First-principles data

elementary step cyclo[C(CHC)CCCHCHCH]* + O* -> cyclo[C(CC)CCCHCHCH]* + OH* on the Mo(321) surface by r2SCAN+rVV10//rev-vdW-DF2 (remark: not checked against measurements) → reaction energy (each species adsorbed separately) 0.57 eV
bare (0001) face of ruthenium, reaction Ru(chd)(CO)3 → Ru(chd)(CO)2* + CO* (Ru(chd)(CO)3 = tricarbonyl(1,3-cyclohexadiene)ruthenium) at a full inhibitor layer of butanal (bound by butanal → C4H7O* + ½ H2; 3.8 per nm²), 1.57 nm² cell by optB88-vdW//r2SCAN+rVV10 (remark: not checked against measurements; a product has no bond to the surface, and might desorb) → reaction energy (from the separated reactants to the adsorbed products) -0.88 eV